At the DFT-r2SCAN level, a (001)-oriented monoclinic Cr5Se8 surface (C2/m) (top layer 2 Se, then 2 Cr) shows an E_vac − E_F of 5.79 eV.
At the DFT-r2SCAN level, a (001)-oriented tetragonal TaGa3 surface (I4/mmm) (top layer TaGa, then 2 Ga) shows an E_vac − E_F of 4.36 eV.
According to DFT-r2SCAN, a (011)-oriented orthorhombic LaNi2Al5 surface (Immm) (top layer Al, then Ni) has an E_vac − E_F of 4.39 eV.
According to DFT-r2SCAN, a (100)-oriented cubic ScNi4Sn surface (F-43m) (top layer a half-occupied layer of Sc, then 2 Ni) has an E_vac − E_F of 3.68 eV.
According to DFT-r2SCAN, a (100)-oriented orthorhombic Sc5Sb3 surface (Pnma) (top layer 2 Sb, then Sc) has an E_vac − E_F of 3.80 eV.
At the DFT-r2SCAN level, a (0001)-oriented hexagonal PuNi5 surface (P6/mmm) (top layer 3 Ni, then PuNi2) shows an E_vac − E_F of 4.73 eV.
At the DFT-r2SCAN level, a (101)-oriented ThCr2Si2-type CeIr2Si2 surface (top layer a half-occupied layer of Ce, then Ir) shows an E_vac − E_F of 2.67 eV.
At the DFT-r2SCAN level, a (100)-oriented cubic FeBe5 surface (F-43m) (top layer a half-occupied layer of Be, then 2 Be) shows an E_vac − E_F of 4.87 eV.
At the DFT-r2SCAN level, the (10-11) surface of Zr5In2C3 (R-3m) (ending in In over Zr, Zr, C, C and Zr) shows an E_vac − E_F of 3.66 eV.
According to DFT-r2SCAN, a (10-10)-oriented surface of sudburyite (palladium antimonide) (P63/mmc) (top layer Sb, then 2 Pd) has an E_vac − E_F of 4.68 eV.
At the DFT-r2SCAN level, a (100)-oriented cubic niobium-tin surface (top layer Nb, then Nb2Sn) shows an E_vac − E_F of 3.63 eV.
According to DFT-r2SCAN, the (110) surface of RbMg4Mn6O15 (Im-3m) (ending in 2 Mn over 4 O) has an E_vac − E_F of 4.85 eV.
At the DFT-r2SCAN level, a (011)-oriented orthorhombic Sc5As4Se surface (Immm) (top layer Se, then Sc) shows an E_vac − E_F of 4.72 eV.
At the DFT-r2SCAN level, a (001)-oriented tetragonal LaMnCoGe2 surface (I-4m2) (top layer Ge, then MnCo) shows an E_vac − E_F of 4.95 eV.
At the r2SCAN+rVV10 level, a (010)-oriented orthorhombic PdN2Se surface (Cmcm) (top layer Se, then 2 Pd) shows an E_vac − E_F of 5.37 eV.
According to DFT-r2SCAN, a (210)-oriented orthorhombic TaRhGe surface (Pnma) (top layer Ge, then Ta) has an E_vac − E_F of 4.63 eV.
According to r2SCAN+rVV10, a (11-2)-oriented monoclinic La6SiSe2S3 surface (C2/m) (top layer La6SiSe2S3, then La6SiSe2S3) has an E_vac − E_F of 2.45 eV.
At the DFT-r2SCAN level, the (0001) surface of TaRu3 (P-6m2) (ending in Ru over Ru and Ru) shows an E_vac − E_F of 5.03 eV.
According to r2SCAN+U, the (211) surface of CaCu3Co4O12 (Im-3) (ending in O over O) has an E_vac − E_F of 5.66 eV.
At the DFT-r2SCAN level, a (011)-oriented orthorhombic TiTa2C3 surface (Immm) (top layer a half-occupied layer of Ti, then C) shows an E_vac − E_F of 2.71 eV.
According to DFT-r2SCAN, a (20-1)-oriented monoclinic Fe3Si4 surface (C2/m) (top layer Si, then Si and Fe) has an E_vac − E_F of 4.82 eV.
According to DFT-r2SCAN, a (0001)-oriented hexagonal Ba3MnN3 surface (P63/m) (top layer Ba3MnN3, then Ba3MnN3) has an E_vac − E_F of 2.46 eV.
At the DFT-r2SCAN level, a (201)-oriented tetragonal Er2Pd2In surface (P4/mbm) (top layer Pd, then Er) shows an E_vac − E_F of 3.65 eV.
At the DFT-r2SCAN level, a (101)-oriented tetragonal UPb surface (I41/amd) (top layer Pb, then U) shows an E_vac − E_F of 3.89 eV.